Simulation summary

O6SiTi2 (#2) by DFT-r2SCAN → mass density 3.76 g cm⁻³, formation energy ΔEcp relative to the most competing phases 56 meV atom⁻¹, atomization energy per atom 6.62 eV/atom
F2Ge (#92) by r²SCAN+rVV10 → mass density 3.94 g cm⁻³, formation energy ΔEcp relative to the most competing phases 23 meV atom⁻¹, atomization energy per atom 4.14 eV/atom; vs measured: F2Ge (P212121): cohesive energy 4.19 eV per atom (heats of formation); F2Ge (orthorhombic, P212121): density 3.64 g/cm³ (298 K)
Ag2Cs2F9 (#12) by r²SCAN+rVV10 → mass density 4.59 g cm⁻³, formation energy ΔEcp relative to the most competing phases 71 meV atom⁻¹, atomization energy per atom 2.99 eV/atom
Ti2Cd7B2 (P-6m2) by DFT-r2SCAN → mass density 7.80 g cm⁻³, atomization energy per atom 2.96 eV/atom, DOS at the Fermi level 0.40 per eV per atom
CuK2NbSe4 (#70) by DFT-PBE → mass density 3.76 g cm⁻³, formation energy ΔEcp relative to the most competing phases -5 meV atom⁻¹, atomization energy per atom 3.80 eV/atom
Al2O3 (Pbcn) by DFT-r2SCAN → mass density 4.07 g cm⁻³, formation energy ΔEcp relative to the most competing phases 101 meV atom⁻¹, atomization energy per atom 6.35 eV/atom; vs measured: Al2O3 (corundum, R-3c): density 3.9 g/cm³ (sapphire); Al2O3 (phase not stated): cohesive energy 6.386 eV per atom (heats of formation)
Mg3SiTe (#129) by DFT-r2SCAN → mass density 2.89 g cm⁻³, formation energy ΔEcp relative to the most competing phases 51 meV atom⁻¹, atomization energy per atom 2.91 eV/atom
CrNdS3 (#62) by DFT-r2SCAN → mass density 5.06 g cm⁻³, formation energy ΔEcp relative to the most competing phases -13 meV atom⁻¹
MnSe4Zn3 (#215) by DFT-r2SCAN → mass density 5.03 g cm⁻³, formation energy ΔEcp relative to the most competing phases 13 meV atom⁻¹, atomization energy per atom 3.08 eV/atom
B5MnNb4 (#63) by DFT-r2SCAN → mass density 7.32 g cm⁻³, formation energy ΔEcp relative to the most competing phases 34 meV atom⁻¹, atomization energy per atom 6.73 eV/atom, DOS at the Fermi level 0.23 per eV per atom
Li5Sn (#216) by DFT-r2SCAN → mass density 2.43 g cm⁻³, atomization energy per atom 2.10 eV/atom, DOS at the Fermi level 0.05 per eV per atom
FeReO4 (Immm) by DFT-r2SCAN → mass density 7.95 g cm⁻³, formation energy ΔEcp relative to the most competing phases 19 meV atom⁻¹, atomization energy per atom 5.61 eV/atom, DOS at the Fermi level 0.16 per eV per atom
AgCuSe (#63) by r²SCAN+rVV10 → mass density 7.17 g cm⁻³, formation energy ΔEcp relative to the most competing phases 61 meV atom⁻¹, atomization energy per atom 3.42 eV/atom; vs measured: AgCuSe (eucairite, orthorhombic): density 7.887 g/cm³ (298 K, X-ray density)
Bi2K2Pt (#127) by r²SCAN+rVV10 → mass density 7.49 g cm⁻³, formation energy ΔEcp relative to the most competing phases 73 meV atom⁻¹, atomization energy per atom 2.96 eV/atom, DOS at the Fermi level 0.50 per eV per atom
AuCl6CuK2 (#2) by r²SCAN+rVV10 → mass density 3.71 g cm⁻³, formation energy ΔEcp relative to the most competing phases 12 meV atom⁻¹, atomization energy per atom 3.09 eV/atom
Heusler Co2GaTa by DFT-PBE → mass density 11.59 g cm⁻³, formation energy ΔEcp relative to the most competing phases -71 meV atom⁻¹, atomization energy per atom 5.55 eV/atom, DOS at the Fermi level 0.22 per eV per atom
AgAsSiTe (#24) by r²SCAN+rVV10 → mass density 5.48 g cm⁻³, formation energy ΔEcp relative to the most competing phases 94 meV atom⁻¹, atomization energy per atom 3.39 eV/atom
Cl11Cu2Li4Na3 (#2) by DFT-r2SCAN → mass density 2.39 g cm⁻³, atomization energy per atom 3.22 eV/atom
Ga5O6 (#12) by DFT-r2SCAN → mass density 5.71 g cm⁻³, atomization energy per atom 4.64 eV/atom
CuLi2Pb (#216) by DFT-r2SCAN → mass density 7.24 g cm⁻³, formation energy ΔEcp relative to the most competing phases 44 meV atom⁻¹, atomization energy per atom 2.70 eV/atom, DOS at the Fermi level 0.25 per eV per atom
K2NaSb (#225) by r²SCAN+rVV10 → mass density 2.63 g cm⁻³, atomization energy per atom 1.88 eV/atom
hexagonal CoGeMn by DFT-r2SCAN → mass density 8.10 g cm⁻³, atomization energy per atom 4.12 eV/atom, DOS at the Fermi level 0.369 per eV per atom
F4FeK (#166) by DFT-r2SCAN → mass density 3.00 g cm⁻³, atomization energy per atom 4.25 eV/atom
KMn3O6 (#8) by r²SCAN+U → mass density 3.53 g cm⁻³, formation energy ΔEcp relative to the most competing phases 7 meV atom⁻¹